Calculated properties

compound & space group & theory & remark & result & observed \\
\hline
Ti2NH & P3m1 & r²SCAN & - & ρ 4.78 g cm⁻³; signed distance to the hull of all other phases (positive above) -51 meV atom⁻¹; cohesive energy E_c 5.43 eV/atom; D(E_F) 0.25 per eV per atom & - \\
Cs2CoPd2S4 & Fmmm & HSE & the magnetic order is undecided & magnetic moment per atom 0.00 Bohr magnetons per atom & - \\
Hf6NiAl2 & Ama2 & r²SCAN+DMFT at 600 K with a fixed double counting, paramagnetic & - & PM-state E_gap (DMFT) 0.0 eV; mass renormalisation factor within DMFT 1.01; Sommerfeld parameter γ per f.u. in dynamical mean-field theory (DMFT) 17.0 mJ/(mol K²); largest DMFT instantaneous on-site magnetic moment (z component) 1.04 μ_B; largest screened local moment along one axis from paramagnetic DMFT 0.02 μ_B & - \\
hexagonal Y(OH)3 & P6_3/m & HSE & - & computed lowest direct bandgap 5.58 eV & - \\
LiScSe2 & Fd-3m & r²SCAN+rVV10 & - & atomic volume 20.3 Å³ per atom & - \\
zinc-blende CdTe & F-43m & HSEsol & - & computed lowest direct bandgap 1.51 eV; computed band-gap energy (incl. SOC) 1.20 eV; ρ 5.87 g cm⁻³; signed distance to the hull of all other phases (positive above) -317 meV atom⁻¹ & band gap = 1.5 eV (zinc blende), band gap = 1.44 eV (β, 300 K), density = 5.86 g/cm³ (300 K) \\
Sc4C3 & I-43d & diffusion Monte Carlo on cohesion (with LDA's fixed nodes, against r²SCAN) & - & diffusion Monte Carlo correction to the cohesive energy -0.21 eV/atom & - \\
ZnSeO4 & I-4 & r²SCAN & - & computed bandgap energy 3.91 eV & - \\